interstitial fluorine in an amorphous ZrO₂ stack between TiN(001) electrodes, enriched by 5.2 O per nm², 2.4 Å from the outermost atomic plane of the electrode at interface 1, 8.6×10¹³ cm⁻²; HSE06 (remark: one site in one model; only metastable here; includes a wider rearrangement of the stack; another form of the defect shifts it differently; only its sign was checked against measurements); change in electron barrier height, ΔΦ_B,n (positive = higher EWF) 0.21 eV
Nb_Al point defect in a-Al₂O₃ sandwiched by Ru(0001) contacts, interface 1, 2.1 Å from the electrode's outermost plane, site bonded to 3 O and 2 Ru, 10.5×10¹³ /cm²; r²SCAN (remark: one site in one model; only its sign was checked against measurements); change in electron barrier height, ΔΦ_B,n (positive = higher EWF) 0.00 eV